Formula	Space group	Case	Method	Remark	Result
gas-phase reaction AsMe2(iBu) → AsMe2 + iBu	-	-	a collision-limit estimate on r2SCAN-D4//PBE0-D3(BJ)	not checked against measurements	log10 of an upper bound on the high-pressure rate constant in s⁻¹ (200 °C) -6.4; log10 of an upper bound on the high-pressure rate constant in s⁻¹ (300 °C) -1.8; log10 of an upper bound on the high-pressure rate constant in s⁻¹ (400 °C) 1.4
reaction NiI* → Ni* + I* on Ni-terminated δ-Ni2Si(100) (axes b < a < c)	-	-	harmonic transition-state theory on RPBE//rev-vdW-DF2	no saddle was found on the path	log10 of the forward rate constant in s⁻¹ (200 °C) 6.1; log10 of the forward rate constant in s⁻¹ (300 °C) 7.5; log10 of the forward rate constant in s⁻¹ (400 °C) 8.4; log10 of the backward rate constant in s⁻¹ (300 °C, per site at unit coverages) 9.2
AlBrCl adsorbed on the (110) facet of Al$_{3}$Ti with Al as the terminating layer	-	-	RPBE//rev-vdW-DF2	the same calculation in rev-vdW-DF2 missed its lab check	formation energy (against Al(s), HBr(g), HCl(g) and H2(g)) -2.90 eV
gas-phase dissociation Ta(O)Me → TaO + CH3	-	-	PBE0-D3(BJ)//ωB97X-D3(BJ)	not checked against measurements	bond dissociation energy at 0 K 2.76 eV
cubic AlRu	Pm$\bar{3}$m	B interstitial, lowest-energy site, B coordinated by 2 Al and 4 Ru, referenced to α-rhombohedral B	PBEsol on rescaled r2SCAN geometries	not checked against measurements	solution energy (without zero-point energy) 0.92 eV
amorphous InGaO_x (In/Ga = 1/5)	-	O atom (neighbours Ga at 1.77 Å (which has 4 O), Ga at 1.80 Å (4 O); 2.2 Å from the defect) at an O vacancy (charge +2; the missing O was bonded to 1 In and 2 Ga; nearest metals Ga at 2.0 Å, In at 2.4 Å, Ga at 2.5 Å, Ga at 3.4 Å and Ga at 3.7 Å)	r2SCAN meta-GGA	not checked against measurements; a learned potential made the glass; the structure isn't a minimum in HSE06; includes a lasting rearrangement of the glass; without the cell's charged background, about 0.2 eV higher per unit of positive charge; with the core hole its sign may differ	initial-state O 1s binding-energy shift (relative to its element's mean in the defect-free film) -0.71 eV; initial-state O 1s binding-energy shift (relative to the same atom without the defect) -0.92 eV
dried amorphous SiO2, with strained, exposed Si and 1.4 free OH per nm²	-	C atom (in C5H13AlO; bonded to H, O and 2 C) of reacted AlMe2(OiPr) (inserted into a surface Si-O bond), coverage 0.69 per nm²	r2SCAN ΔSCF on r2SCAN+rVV10 geometries	its lab check passed, but had no case like this; one small patch, and a learned potential made the glass; the surface is metastable, as it has a lower form; other products may be lower	core-level C 1s binding energy (from the vacuum level of the adsorbate-free surface, calibrated to one measured line) 293.21 eV
amorphous GaZnO_x (Ga/Zn = 5/1)	-	O atom (of a hydroxyl; neighbours Ga at 1.86 Å (which has 4 O), Ga at 1.90 Å (5 O); H at 0.983 Å; 0.98 Å from the defect) at interstitial H (charge +1; as a hydroxyl; nearest metals Ga at 2.4 Å, Ga at 2.6 Å, Ga at 2.6 Å, Ga at 2.8 Å and Ga at 3.4 Å)	r2SCAN meta-GGA	such values missed their lab check; a learned potential made the glass; includes a lasting rearrangement of the glass	quadrupole coupling C_Q of ¹⁷O 7.90 MHz; field-gradient asymmetry η 0.49
Al(C$_{2}$H$_{5}$)I$_{2}$ on Al-terminated gamma-TiAl(110)	-	-	RPBE//rev-vdW-DF2	the same calculation in rev-vdW-DF2 missed its lab check; some starts fell apart, so it may be short-lived	adsorption energy (negative if bound) -0.98 eV; formation energy (against Al(s), CH4(g), HI(g) and H2(g)) -1.30 eV
AlMe3 adsorbed on Ge(110), with one H on each top Ge atom	-	coverage 0.74 per nm², intact	r2SCAN+rVV10	not checked against measurements; counts from the monomer, though the vapour can be largely dimers	adsorption energy (negative if bound) -0.48 eV
gas-phase reaction TaI5 + HF → TaFI4 + HI	-	-	ωB97M-V//PBE0-D3(BJ)	not checked against measurements; the barrier from the reactants' complex may be much higher	activation enthalpy at 298 K (one step, from separated reactants) 3.6 kJ/mol; Gibbs energy of activation at 298 K and 1 bar (one step, from separated reactants) 45 kJ/mol; Gibbs energy of activation at 500 K and 1 bar (one step, from separated reactants) 74 kJ/mol; Gibbs energy of activation at 700 K and 1 bar (one step, from separated reactants) 103 kJ/mol
gas-phase dissociation Si(allyl)H3 → SiH3 + allyl	-	-	CCSD(T)//ωB97X-D3(BJ)	not checked against measurements	bond dissociation energy at 0 K 3.06 eV
BN	P63mc	I3 (T2) stacking fault on (0001)	r2SCAN meta-GGA	not checked against measurements	fault energy -253 mJ/m²; fault energy before relaxation -238 mJ/m²
cyclo[C(CHCH$_{3}$)CHCH(O)CHCH]* → cyclo[C(CCH$_{3}$)CHCH(O)CHCH]* + H* on Ru(10$\bar{1}$1)	-	-	RPBE//rev-vdW-DF2	-	activation barrier from the adsorbed reactant 0.45 eV
Si(111) slab with every first-layer Si singly terminated by H	-	C atom (in C5H9O2; bonded to 3 H and C; one of 2 alike) of reacted acetylacetone (enol) (turned into C5H9O2 (with H from the slab, on Si)), adsorbate coverage of 0.87 per nm²	r2SCAN+rVV10	other products may be lower	bond length C-H 1.09 Å; bond length C-C 1.52 Å; height above the adsorbate-free surface's top heavy atom 3.5 Å
NH$_{3}$ on CH$_{2}$CHCH$_{2}$-precovered Mo(110) (2.7 CH$_{2}$CHCH$_{2}$/nm²)	-	A = 1.12 nm²	rev-vdW-DF2	this method missed its lab check on clean surfaces	adsorption energy (negative if bound) -0.85 eV; change in adsorption energy from the clean surface (positive if weaker) 0.27 eV
amorphous HfO2 with 6.7 OH per nm²	-	reaction [C6H6N]* + Hf(OtBu)4 → OtBu* + [C6H6N]Hf(OtBu)3 (Hf(OtBu)4 = tetrakis(tert-butoxo)hafnium) at a full inhibitor layer of aniline (bound by aniline + OH* → C6H6N* + H2O; 4.2 per nm²), less one molecule per cell,, 1.19 nm² cell, gas at 10 Pa	transition-state theory on optB88-vdW//r2SCAN+rVV10	not checked against measurements; an unconfirmed saddle; crowded by its periodic images; one patch of a glass that a learned potential made; with estimated vibrations	log10 of the net rate per site in s⁻¹, ignoring competing reactions (150 °C) -11.5; log10 of the net rate per site in s⁻¹, ignoring competing reactions (250 °C) -10.3; log10 of the net rate per site in s⁻¹, ignoring competing reactions (350 °C) -9.6
InGaZnO$_{4}$ (amorphous)	-	O atom (bonded to 2 In and 2 Ga; to 1 In and 2 Ga without the defect; 3.77 Å from the defect) at interstitial H (charge -1; as H on metal; nearest metals Zn at 1.6 Å, Zn at 1.7 Å, In at 3.2 Å, In at 3.2 Å and Ga at 3.3 Å)	r2SCAN meta-GGA	not checked against measurements; a learned potential made the glass; usually not the lowest form at this charge; without the cell's charged background, about 0.2 eV higher per unit of positive charge; with the core hole its sign may differ	initial-state O 1s binding-energy shift (relative to its element's mean in the defect-free film) 0.01 eV; initial-state O 1s binding-energy shift (relative to the same atom without the defect) 0.25 eV
O vacancy near the interface of HfO$_{2}$/SiO$_{2}$ on Si(001)	-	2.6 Å into the amorphous SiO2 from interface 3, the second interface of SiO2 with HfO2, at a site bonded to 1 Hf + 1 Si	r2SCAN meta-GGA	one site in one model; shallow levels aren't counted	stable charge with the Fermi level at the VBM of Si 1 e; stable charge with the Fermi level at the CBM of Si 0.00 e
amorphous InZnO_x (In/Zn = 2/1)	-	metal with a share of the trapped electrons at an O vacancy (charge 0)	LAK ΔSCF on r2SCAN geometries	not checked against measurements; a learned potential made the glass; some sites may ionize in a larger cell	core-level In 3d binding-energy shift (relative to its element's mean in the defect-free film, mean over 7 sites where that is In) -0.35 eV; core-level In 3d binding-energy shift (relative to its element's mean in the defect-free film, lowest of 7 sites where that is In) -1.04 eV; core-level In 3d binding-energy shift (relative to its element's mean in the defect-free film, highest of 7 sites where that is In) 0.02 eV; scatter (1σ) of the core-level In 3d binding-energy shift (over 7 sites where that is In) 0.37 eV
protolytic elimination of HI from NbI$_{5}$ + N$_{2}$H$_{4}$ to form Nb(NH$_{2}$NH)I$_{4}$ in the gas phase	-	-	ωB97M-V//ωB97X-D3(BJ)	this method missed its lab check on activation energies	transition-state enthalpy at 298 K (relative to the separated reactants, singlet path, step 1 of 2) -58.3 kJ/mol
aqueous cleavage of the B-O bond of [BF3-OH]⁻ by HF with H3O⁺	-	3 extra explicit H2O, [preassociated etchant] = 1 M, direct route, no adduct	DLPNO-CCSD(T)/CBS//B3LYP-D4 plus ωB97M-V/SMD solvation	this method missed its lab check	Gibbs energy of the reactant complex relative to the separated reactants (25 °C) 2.5 kJ/mol; Gibbs energy of the transition state relative to the separated reactants (B-F forms, B-O breaks and H transfer, 25 °C) 67.5 kJ/mol; Gibbs energy of the product complex relative to the separated reactants (25 °C) -30.3 kJ/mol
4H-CSi	-	Au interstitial, under the most favourable growth conditions for the dopant, Δμ_Au = 0 eV relative to the elemental phase	r2SCAN with HSE06 band edges	a lower state may be missing; an unsure finite-size correction; the guest may have taken a host atom's site; not checked against measurements	formation energy with Fermi level at valence band top (charge +3) 7.52 eV
Mo on W's site in amorphous W4N	-	mean over sites	RPBE on r2SCAN geometries	not checked against measurements; a learned potential made the glass; sites were chosen for an easy hop of the host's atom	barrier to hop into a neighbouring W vacancy 0.60 eV